Calculated properties

Task: estimate the PBEsol result for CuBi₂VO₆ (copper bismuth vanadium oxide) [No. 12].
Answer: frequency of the lowest Γ-point optical mode (negative values denote imaginary frequencies) -102.5 cm⁻¹

Task: estimate the MACE-MPA-0 (machine-learned potential) result for intermetallic LaYPt₂ [No. 38] (+0.8% biaxial strain in the (001) plane).
Answer: frequency of the lowest Γ-point optical mode (negative values denote imaginary frequencies) 62.11 cm⁻¹